Computed values

We ran LDA on a neutral Se vacancy (next to 2 Ge and 1 Sn) in Sn2GeSe6 (C2/m) (27-atom cell, from the pure elements) (remark: doubtful: it includes the strain energy of another functional's geometry) and found that its formation enthalpy is 0.63 eV.
We ran PET-MAD-S 1.6 (machine-learned potential) on a neutral Ge vacancy defect (Vac_Ge) (next to 4 Si) in SnSi2Ge3 (P3m1) (24-atom cell, from the pure elements) and found that its formation enthalpy is 2.93 eV.
We ran PET-OMat-S (machine-learned potential) on a neutral Te vacancy defect (Vac_Te) in ordered PbS0.5Te0.5 (R-3m) (28-atom cell, from the pure elements) and found that its formation enthalpy is 1.88 eV.
We ran rev-vdW-DF2 on a neutral I interstitial (I_i) in NiBrI (R3m) (24-atom cell, from the pure elements) and found that its formation enthalpy is 1.42 eV.